Crystal, Space group, Case, Theory, Result
Ti2MoGe2Si4, -, "film with its surfaces parallel to the (001) planes, ~13 Å thick, indexed on the ordered crystal's axes", DFT-r2SCAN, WF 3.71 eV
monoclinic Zr2TiC2, "C2/m, no. 12", "(0 1 0) surface, 9.3 Å thick layer", DFT-r2SCAN, density of states within about 0.2 eV of the Fermi energy 0.402 states/eV per atom
monoclinic BaSrCrO4, "P21/m, no. 11", "(0 1 0) surface, 11.5 Å thick layer", DFT-HSE06, largest single-site spin moment (m_max) 1.613 μ_B
Sc3PtGa5, P-62m, "(10-10) surface, 17.2 Å film", DFT-r2SCAN, calculated E_gap 0.00 eV